r2SCAN meta-GGA gives an O atom (bonded to 1 In, 1 Ga and 1 Zn; to 1 Ga and 2 Zn without the defect; 2.64 Å from the defect) at an O vacancy holding one H (charge +1; as H on metal; the missing O was bonded to 2 In and 2 Zn; nearest metals Zn at 1.7 Å, In at 2.3 Å, Zn at 2.4 Å, In at 2.8 Å and Zn at 4.3 Å) in amorphous InGaZnO4 of low density (5.24 g/cm³) (remark: such values missed their lab check; a learned potential made the glass; includes a lasting rearrangement of the glass) a quadrupole coupling C_Q of ¹⁷O of 4.44 MHz and a field-gradient asymmetry η of 0.72.
HSE06 on r²SCAN geometries gives an O atom (bonded to 3 In; 2.70 Å from the defect) at interstitial H (charge -1; as H on metal; nearest metals In at 1.8 Å, In at 2.2 Å, In at 2.8 Å, In at 3.4 Å and In at 3.5 Å) in In₂O₃ in the amorphous state (remark: such values missed their lab check; a learned potential made the glass; usually not the lowest form at this charge) a quadrupole coupling C_Q of ¹⁷O of 4.17 MHz.